Calculations on a (10-10) film of Li3LaAs2 (about 11 Å thick, with Ag for the outermost Li) with HSEsol yield an ionization potential (IP) of 5.1 eV.

Calculations on the (010) surface plane of CsVO3 (cesium vanadium trioxide) [Pbcm, No. 57] (18.2 Å thick layer) with hybrid DFT (HSE06) yield an ionization potential (IP) of 7.0 eV.

Calculations on the (110) surface of HgF2 [Fm-3m] (21.5 Å film) with DFT (r2SCAN) yield an ionization potential (IP) of 7.6 eV.

With hybrid DFT (HSE06), we obtain for Pb2SnS3(110) surface [Pmmn, No. 59] (11.7 Å thick layer) an ionization potential (IP) of 4.7 eV.

With DFT-PBEsol, we obtain for pyrite-type ruthenium diselenide(001) surface (6.0 Å thick layer) an ionization potential (IP) of 4.9 eV.

With DFT (LDA), we obtain for a sheet of NiCl2 [P63mc] (3 layers) an ionization potential (IP) of 6.3 eV.

Calculations on BeTl2SiTe4(100) surface [I-42m, No. 121] (8.3 Å thick layer) with DFT-PBEsol yield an ionization potential (IP) of 5.3 eV.

With hybrid DFT (HSE06), we obtain for BaCaCdPAs(100) surface [Cmc2_1, No. 36] (6.5 Å thick layer) an ionization potential (IP) of 3.9 eV.